DFT results

Rh2PtCuAl8 [C222], neutral Cu-on-Pt antisite, 48-atom cell | TM | electronic DOS in a window of about ±0.4 eV centered on the Fermi energy 0.412 states/eV per atom
GdAu2Si2(100) surface [I4/mmm], 4.2-Å-thick slab | PBEsol+SOC | surface energy σ 1.3 J/m^2